Computed values

formula; space group; case; theory; result
MgTe (110); F-43m, #216; 11.5 Å thick; HSE06; VBM depth below vacuum 6.36 eV
InN3ScY (010); Imm2, #44; 9.4 Å thick; LDA; CBM depth below vacuum 2.85 eV
Cd5S2SeTe2; Cm; neutral Te vacancy (site 1 of 2), 30-atom cell; r²SCAN; "mean outward relaxation of the nearest neighbours around the defect -0.409 Å; displacement d_max of the most displaced host atom 0.688 Å"
Ti2Cu; I4/mmm; Mo substituting for Ti, 1 in 18; optB88-vdW; near-Fermi-level density of states (DOS, window half-width ≈ 0.4 eV) 0.978 states/eV per atom